Computed values

crystal	symmetry	method	K0 [GPa]
Ti₄RuIrSi₄	C2/m	PET-MAD-S 1.6 (machine-learned potential)	161
AgCuAl₂	Cm	SevenNet-0 (machine-learned potential)	110
Ga₃AlSbAs₃	P3m1	SevenNet-l3i5 (machine-learned potential)	54
Rh3Si	P4/mmm	PBEsol	254